Calculated properties

Nb3Mo13 (Amm2, no. 38); mBEEF (remark: doubtful: it includes the strain energy of another functional's geometry); formation energy -0.06 eV per atom
CrCu3Te4 (P-43m, no. 215); DFT-PBEsol; formation energy -0.05 eV per atom
HfNb2TiO8 (P2/m, no. 10); DFT (LDA) (remark: doubtful: it includes the strain energy of another functional's geometry); formation energy -3.30 eV per atom
BeHg3SeTe3 (Amm2); MACE-MPA-0+D3(BJ) (machine-learned potential); formation energy -0.13 eV per atom
BaMoSbO6 (P-31c, no. 163); MS1 (remark: doubtful: it includes the strain energy of another functional's geometry); formation energy -2.13 eV per atom
Y3Au2Al7 (R-3m, no. 166); DFT (r2SCAN); formation energy -0.66 eV per atom
Zr2CoPtSi2 (C2/m, no. 12); hybrid DFT (HSE06); formation energy -0.96 eV per atom
BaPt3Cu2 (P6/mmm, no. 191); hybrid DFT (HSE06); formation energy -0.59 eV per atom
VSn2TaO8 (Immm, no. 71); hybrid DFT (HSE06); formation energy -2.26 eV per atom
Ti5Cu6Al (Immm, no. 71); DFT-PBEsol; formation energy -0.13 eV per atom
Ba3Sr3Zn2CdGa3 (Imm2, no. 44); DFT (r2SCAN); formation energy -0.30 eV per atom
Ni2CuAuSe8 (C2/m, no. 12); DFT-PBEsol; formation energy -0.19 eV per atom
Hf5Ga2N3 (R-3m); SOGGA (remark: doubtful: it includes the strain energy of another functional's geometry); formation energy -1.42 eV per atom
Sc3AsOS2 (C2/m, no. 12); DFT (r2SCAN); formation energy -2.27 eV per atom
YSc2AlN4 (Cm, no. 8); hybrid DFT (HSE06) (remark: doubtful: it includes the strain energy of another functional's geometry); formation energy -1.73 eV per atom
BaNb3O8 (C2/m, no. 12); DFT (LDA) (remark: doubtful: it includes the strain energy of another functional's geometry); formation energy -2.98 eV per atom